Calculated properties

| crystal | space group | case | method | remark | highest-frequency Γ mode without LO–TO splitting [cm^-1] |
|---|---|---|---|---|---|
| SiC2 | P-3m1 | -0.5% (0001) biaxial strain | Tersoff (force field) | without LO-TO splitting | 1941 |